DFT results

## orthorhombic SnAl3Ba2 (Pmm2, orthorhombic)
N12 results
V/N: 29.7 Å³/atom